First-principles data

| compound | space group | case | theory | result |
|---|---|---|---|---|
| tetragonal TaRh$_{4}$Al$_{5}$ | #123 | point defect $\mathrm{Zn_{Al}}$ (site 1 of 3), 1 in every 20 substituted | r²SCAN+rVV10 | density of electronic states g(E) within roughly 0.4 eV on either side of the Fermi level 0.269 states/eV per atom |
| rhombohedral WTi$_{2}$Si$_{2}$C$_{5}$ | #160 | point defect $\mathrm{N_{C}}$ (site 5 of 5), with 20% nitrogen | PBEsol | density of electronic states g(E) within roughly 0.4 eV on either side of the Fermi level 0.251 states/eV per atom |
| monoclinic BaMg$_{4}$In$_{8}$ | #12 | point defect $\mathrm{H_{i}}^{0}$, simulation box of 26 atoms | optB88-vdW | density of electronic states g(E) within roughly 0.4 eV on either side of the Fermi level 0.379 states/eV per atom |
| Ga2S2Te | C2/m | - | LDA | density of electronic states g(E) within roughly 0.4 eV on either side of the Fermi level 0.267 states/eV per atom |
| tetragonal Sc$_{2}$ZrCo$_{3}$ | #123 | - | r²SCAN+rVV10 | density of electronic states g(E) within roughly 0.4 eV on either side of the Fermi level 0.399 states/eV per atom; DOS spin polarization near E$_{F}$ 37.61 %; largest on-site spin moment 1.189 Bohr magnetons |
| tetragonal MgNiAu$_{6}$ | #123 | point defect $\mathrm{Au_{Ni}}^{0}$, simulation box of 32 atoms | GAM | density of electronic states g(E) within roughly 0.4 eV on either side of the Fermi level 0.402 states/eV per atom |
| monoclinic TaW$_{3}$S$_{7}$Se | #6 | - | r²SCAN+D3(BJ) | density of electronic states g(E) within roughly 0.4 eV on either side of the Fermi level 0.243 states/eV per atom |
| hexagonal Mg$_{2}$Cu$_{3}$Ga | #194 | - | r²SCAN | density of electronic states g(E) within roughly 0.4 eV on either side of the Fermi level 0.264 states/eV per atom |
| cubic Pd$_{7}$Sn | #225 | point defect $\mathrm{As_{Sn}}$, 1 in every 4 substituted | HSE06 | density of electronic states g(E) within roughly 0.4 eV on either side of the Fermi level 0.721 states/eV per atom |
| orthorhombic AuCu$_{5}$Zn$_{2}$ | #55 | - | rMS-RPBEl | density of electronic states g(E) within roughly 0.4 eV on either side of the Fermi level 0.288 states/eV per atom |
| monoclinic Ag$_{4}$CuIn | #8 | point defect $\mathrm{H_{i}}^{0}$, simulation box of 36 atoms | PBEsol | density of electronic states g(E) within roughly 0.4 eV on either side of the Fermi level 0.263 states/eV per atom |
| Lu3TlC | Pm-3m | La substituting for Lu, 1 in 24 | SG4 | density of electronic states g(E) within roughly 0.4 eV on either side of the Fermi level 0.284 states/eV per atom |